DFT results

Formula & Symmetry & Method & Remark & ΔE$_{mix}$ vs. Cmmm SrCo$_2$O$_3$ and Cmmm BaCo$_2$O$_3$ [meV atom⁻¹] \\
\hline
monoclinic barium strontium cobalt oxide (BaSrCo$_4$O$_6$) & C2/m, monoclinic & DFT (LDA) & doubtful: it includes the strain energy of another functional's geometry & 16.18 \\